| Compound | Symmetry | Method | Calculated band gap [eV] | lab value |
|---|---|---|---|---|
| niobium oxide Nb2O5 | No. 172 | r²SCAN | 2.51 | Nb2O5 (phase not stated): band gap 3.4 eV (approximate) |